First-principles data

Compound  Space group  System  Theory  Remark  Substitution energy [eV]
CGe₂Si₂  Imm2, orthorhombic  boron substituting for silicon (site 1 of 4), 1 in 20  DFT-PBEsol  doubtful: it relaxed to a cell whose proportions differ from the given one's by over 8%  -0.54
AlB2-type YB2  P6/mmm  Ta substituting for Y, 1 in 8  r²SCAN+D3(BJ)-ATM+SOC  -  -0.51
ZrNb3CN3  P3m1  O substituting for N (site 1 of 3), 1 in 12  MS-B86bl  doubtful: it includes the strain energy of another functional's geometry  -1.28
Zn2AlNO2  Cmc21  Pb substituting for Al, 1 in 6  MACE-MPA-0+D3(BJ) (machine-learned potential)  -  5.85
Ga₃Y  Pm-3m, cubic  calcium substituting for yttrium, 1 in 8  MACE-MPA-0 (machine-learned potential)  -  0.97
GaLa₅Te₈  I-4, tetragonal  calcium substituting for lanthanum (site 2 of 2), 1 in 10  r²SCAN+SOC  doubtful: it includes the strain energy of another functional's geometry  1.34
ordered Y₃Sc₀.₅Ga₀.₅N₄  R-3m, rhombohedral  sulfur substituting for nitrogen (site 2 of 4), 1 in 24  r²SCAN+rVV10  -  0.18
full-Heusler Fe₂MnSi  -  cobalt substituting for silicon, 1 in 8  vdW-DF2  doubtful: it includes the strain energy of another functional's geometry  1.61
Ge₄Rh₅Sr₂  Fmmm, orthorhombic  tin substituting for germanium, 1 in 12  DFT-HSE06  -  0.06
GeI₂Sr₄Te  P2/m, monoclinic  arsenic substituting for germanium, 1 in 4  MACE-MPA-0 (machine-learned potential)  -  -1.36
F₇K₃Ni₂  I4/mmm, tetragonal  strontium substituting for potassium (9-fold site), 1 in 6  DFT-r2SCAN  not the ground state  -0.97
Cu2Sb-type manganese aluminum germanide  P4/nmm, tetragonal  gallium substituting for aluminum, 1 in 8  DFT-r2SCAN  -  0.31
CHf₆N₆Zr  Cm, monoclinic  sulfur substituting for nitrogen (site 2 of 6), 1 in 18  DFT-HSE06  -  2.56
In₂SSn  I-42d, tetragonal  germanium substituting for tin, 1 in 8  r²SCAN+D3(BJ)+SOC  doubtful: it includes the strain energy of another functional's geometry  -0.06
bismuth dioxide  Pnna, orthorhombic  arsenic substituting for bismuth (site 1 of 2), 1 in 16  WC  doubtful: it includes the strain energy of another functional's geometry  0.72
H₃KO₂  P2₁/c, monoclinic  rubidium substituting for potassium, 1 in 8  DFT-r2SCAN  -  0.09
Rb2InBiBr6  R3  Ba substituting for Rb (site 1 of 2), 1 in 6  DFT-HSE06  doubtful: it includes the strain energy of another functional's geometry  -0.47
GeSi₃Sn₂  P3m1, trigonal  aluminum substituting for silicon (site 5 of 6), 1 in 18  DFT-r2SCAN  -  0.22
In₂Mg₆Pt  P31m, trigonal  silver substituting for indium, 1 in 12  PET-OMAD-S (machine-learned potential)  -  0.00
ordered Cd₀.₇₅Zn₀.₂₅Se₀.₅Te₀.₅  Pm, monoclinic  sulfur substituting for selenium (next to 3 Cd and 1 Zn), 1 in 8  DFT (LDA)  doubtful: it includes the strain energy of another functional's geometry  -0.23
NbPd₆Sc  P4/mmm, tetragonal  gold substituting for palladium (next to 4 Nb and 8 Pd), 1 in 24  DFT-HSE06  -  1.06
PRhZr  Pnma, orthorhombic  gold substituting for rhodium, 1 in 8  TM  doubtful: it includes the strain energy of another functional's geometry  2.34
hafnium digermanide  P3₂12, trigonal  scandium substituting for hafnium, 1 in 9  DFT-r2SCAN  -  0.08
Al₂TiV  P4/mmm, tetragonal  niobium substituting for titanium, 1 in 9  DFT-PBEsol  -  0.16